Computed values

formula & case & theory & remark & C_Q (e²qQ/h) of ¹⁷O [MHz] & electric-field-gradient (EFG) asymmetry η \\
\hline
amorphous InGaZnO4 of low density (5.53 g/cm³) & O atom (bonded to 1 In and 2 Ga; to 2 In and 2 Ga without the defect; 3.94 Å from the defect) at an O vacancy holding one H (charge -1; as H on metal; the missing O was bonded to 2 In, 1 Ga and 1 Zn; nearest metals Zn at 1.9 Å, Ga at 2.0 Å, In at 2.6 Å, In at 2.8 Å and Ga at 3.2 Å) & r2SCAN & such values missed their lab check; a learned potential made the glass; metals trap two of the electrons, and in HSE06 such forms are almost never as stable as charge +1 & -2.90 & 0.82 \\